iron nickel telluride (FeNi5Te6) (No. 148) | DFT-PBEsol | mixing enthalpy with respect to P63/mmc FeTe and P63/mmc NiTe 4.697 meV/atom | Poisson's ratio (Hill) 0.338 | polycrystalline longitudinal elastic wave velocity vl 4.391 km/s | isotropic aggregate VS 2.174 km/s | Debye temperature from elastic constants 279.8 K